Simulation summary

Calculations on the etch step (*O)3SiF + HF(g) + H2O(g) → (*O)2SiF2 + *OH + H2O(g) (HF breaking the Si-O back bond, with H2O as the proton's relay; biaxially strained by +2%) on α-cristobalite SiO₂(101) at a single-silanol coverage of 4.9 groups/nm² (A_cell = 1.70 nm²) with r2SCAN+rVV10 (remark: this method missed its lab check on barriers; a higher saddle may lie on the way; a lower path may exist) yield a forward barrier from the adsorbed state of 1.14 eV, a transition-state energy relative to the separated reactants of -0.21 eV and a reverse activation energy relative to the adsorbed products of 0.54 eV.

Calculations on the etch step (*Ge)2(*GeH)Ge• + CH2F2(g) → (*Ge)2(*GeH)GeF + CH2F(g) (the dangling bond taking F from CH2F2) on Ge(100)-(2×1), with one H on each dimer atom (1.28 nm² cell) with RPBE//r2SCAN+rVV10 (remark: r2SCAN+rVV10 missed its lab check on barriers; semilocal DFT tends to lower or remove radicals' barriers) yield a forward barrier from the adsorbed state of 1.07 eV, a transition-state energy relative to the separated reactants of 1.22 eV, a reverse activation energy relative to the adsorbed products of 0.64 eV and an overall Ea (max. rise from any state to a later one, incl. desorption) of 1.22 eV.

Calculations on the reaction O-H* + O-Ta(NtBu)(NEt2)2* → (O)2Ta(NtBu)(NEt2)* + HNEt2 (later ligand exchange; following O-H* + Ta(NtBu)(NEt2)3 → O-Ta(NtBu)(NEt2)2* + HNEt2; the grafted Ta is bonded to two O and one OH of the surface) on hydroxylated monoclinic HfO₂(001), with 7.6 bridging OH per nm² (A_cell = 1.06 nm²) with RPBE//r2SCAN+rVV10 (remark: r2SCAN+rVV10 missed its lab check on barriers) yield an energy barrier of 0.56 eV and a reverse activation energy relative to the adsorbed products of 1.16 eV.

Calculations on the reaction O-H* + (O)2WF4* → (O)3WF3* + HF (later ligand exchange; following O-H* + WF6 → O-WF5* + HF and then O-H* + O-WF5* → (O)2WF4* + HF; the grafted W is bonded to two O and one OH of the surface) on hydroxylated α-phase Al₂O₃(0001) at 15.3 bridging OH per nm² (A_cell = 1.37 nm²) with HSE06-D3(BJ)//r2SCAN+rVV10 (remark: r2SCAN+rVV10 missed its lab check on barriers) yield an energy barrier of 0.65 eV, a reverse activation energy relative to the adsorbed products of 0.29 eV and an overall Ea (max. rise from any state to a later state, incl. desorption) of 0.82 eV.

With rev-vdW-DF2//r2SCAN+rVV10, we obtain for the reaction NH3 → NH2* + H* (dissociative adsorption) on bare β-Ga2O3(010) (1.37 nm² cell) (remark: r2SCAN+rVV10 missed its lab check on barriers) an Ea (relative to the adsorbed state) of 0.74 eV, a transition-state energy relative to the separated reactants of -1.08 eV and a backward reaction barrier of 1.18 eV.

Calculations on the reaction In-O + H2 → In-H + H-O of one molecule with one In-O bond in InGaZnO₄ (amorphous) (for the bond that gave the lowest TS in the search) with r2SCAN on r2SCAN+rVV10 geometries (remark: barely checked against measurements; a learned potential made the glass; probably about 0.2 eV too low, to judge by coupled cluster on molecules; the search is unsure in glasses with a metal; reducing the cations instead may be far more favourable) yield an activation barrier ΔE‡ referenced to the molecule's most stable precursor state at the bond of 0.20 eV.

With rev-vdW-DF2//r2SCAN+rVV10, we obtain for the reaction In(CH3)2* + H* → InCH3* + CH4(g) (elimination from an adsorbed fragment; the group's CH3 leaves with the other site's H) at two bonded surface atoms (In-H and N-In(CH3)2) on InN (101̄0) surface, otherwise clean (in-plane supercell area 1.61 nm²) (remark: not checked against measurements; a lower path may exist; the surface rearranged as it relaxed) an energy barrier measured from the start of the path of 1.40 eV and a reverse activation energy from the adsorbed products of 1.74 eV.

With rev-vdW-DF2 on r2SCAN+rVV10 geometries, we obtain for the reaction Si-O + H2 → Si-H + H-O of one molecule with one Si-O bond in amorphous Hf2Si2O5N2 (at one 1.61 Å bond picked for a low transition state, with the attacked Si bonded to 3 O and 1 N, and the leaving O to 1 Si and 1 Hf at an angle of 97° to the bond) (remark: barely checked against measurements; a learned potential made the glass; other bonds change too; probably about 0.2 eV too low, to judge by coupled cluster on molecules; the search is unsure in glasses with a metal; includes the molecule's move from another atom, where it may react more easily; the attacked bond doesn't fully break; a higher saddle may lie on the way) an activation barrier ΔE‡ referenced to the molecule's most stable precursor state at the bond of 0.65 eV.

With rev-vdW-DF2//r2SCAN+rVV10, we obtain for the reaction NH3 → NH2* + H* (dissociative adsorption) on bare GaN(10-10) (0.99 nm² cell) (remark: r2SCAN+rVV10 missed its lab check on barriers) an Ea (relative to the adsorbed state) of 0.18 eV, a transition-state energy relative to the separated reactants of -1.30 eV and a backward reaction barrier of 0.20 eV.

With RPBE//r2SCAN+rVV10, we obtain for the reaction SiH4(g) → SiH3* + H* (dissociative adsorption) at two top atoms that face each other across a trough (bare Si and bare Si) on Si(110) surface with all other surface sites capped by H (in-plane supercell area 1.25 nm²) (remark: r2SCAN+rVV10 missed its lab check on barriers; a barrierless path may exist) an Ea (relative to the adsorbed state) of 0.27 eV, a transition-state energy relative to the separated reactants of 0.36 eV, a backward reaction barrier of 2.21 eV and an overall activation energy, largest rise from any state to a later one of 0.36 eV.

With HSE06-D3(BJ)//r2SCAN+rVV10 with a CCSD(T) cluster correction, we obtain for the etch step (*N)2(*NH)Si(CH3) + HCl(g) → (*N)2(*NH)SiCl + CH4(g) (HCl replacing CH3) on β-Si₃N₄(0001) slab capped with 6.0 NH₂/nm² and 6.0 NH/nm² (A_cell = 1.50 nm²) (remark: r2SCAN+rVV10 missed its lab check on barriers; a higher saddle may lie on the way; a proton is already shared or passed in the adsorbed state; the saddle may be that of another motion) a forward barrier from the adsorbed state of 2.10 eV and an overall Ea (max. rise from any state to a later one, incl. desorption) of 2.10 eV.

Calculations on the reaction Si2H6(g) → SiH3* + SiH3* (dissociative adsorption; SiH3 goes to the In atom and SiH3 to the As atom) at two bonded surface atoms (bare In and bare As) on bare InAs(110) surface (in-plane supercell area 1.57 nm²) with RPBE//r2SCAN+rVV10 (remark: r2SCAN+rVV10 missed its lab check on barriers) yield an Ea (relative to the adsorbed state) of 1.35 eV, a transition-state energy relative to the separated reactants of 1.58 eV, a backward reaction barrier of 1.66 eV and an overall activation energy, largest rise from any state to a later one of 1.58 eV.

With rev-vdW-DF2//r2SCAN+rVV10, we obtain for the ligand transfer F* + AlCl2(CH3) → Cl* + AlFCl(CH3), which hands Cl to a top Hf atom (originally bonded to 6 F) on (100)-oriented HfF₄ surface (1.52 nm² slab cell) (remark: r2SCAN+rVV10 missed its lab check on barriers) an energy barrier from the start of the reaction path of 0.11 eV, a transition-state energy relative to the separated reactants of -1.10 eV, a reverse activation energy from the adsorbed products of 0.43 eV and an overall activation barrier including product desorption (maximum energy increase from any state to a subsequent one) of 1.53 eV.

With ωB97M-V//r2SCAN+rVV10, we obtain for the etch step *InF + F2(g) → *InF-F + F (on 1 P), where F is shared with In (F2 splitting its F-F bond; once the site has reacted with 1 F2) on clean InP(110) surface (1.47 nm² slab cell) (remark: not checked against measurements; a barrierless path may exist; a higher saddle may lie on the way; a lower path may exist; the saddle covers only a later part of the step) an energy barrier from the start of the reaction path of 0.13 eV and a transition-state energy relative to the separated reactants of -5.85 eV.

Calculations on the etch step PF3(g) → F (on 3 Sr and 1 Ti) + PF2 (on 1 O and 2 Sr), with the surface's Ti-O, Sr-O and Sr-O parted (PF3 breaking its P-F bond) on bare tetragonal SrTiO3(001), SrO-ended (1.21 nm² cell) with ωB97M-V//r2SCAN+rVV10 (remark: not checked against measurements; the path starts from an adduct; the saddle covers only a later part of the step; the saddle may be that of another motion) yield an energy barrier from the start of the reaction path of 0.09 eV, a transition-state energy relative to the separated reactants of -2.76 eV and an overall energy barrier (largest energy rise from any state to any later state) of 0.09 eV.

Calculations on the etch step (*Ge)(*Si)(*SiH)Ge(OH) + H2O(g) → (*Ge)(*SiH)Ge(OH)2 + *SiH (H2O breaking the Ge-Si back bond) on (100)-oriented Si₀.₅Ge₀.₅ with a 2×1 surface whose dimer atoms each carry one H (Ge bound before reaction to one O (1.81 Å), two Si (2.40 and 2.48 Å) and another Ge (2.45 Å), of which the 2.40 Å bond breaks, 1.22 nm² in-plane cell) with RPBE//r2SCAN+rVV10 (remark: r2SCAN+rVV10 missed its lab check on barriers; one random arrangement of the alloy) yield a forward barrier from the adsorbed state of 1.76 eV, a transition-state energy relative to the separated reactants of 1.74 eV and a ΔE‡_rev of 1.03 eV.